Calculated properties

According to SevenNet-0 (machine-learned potential), Zr₃Au₂Al (Fd-3m, #227) has a formation energy per atom of -0.46 eV/atom.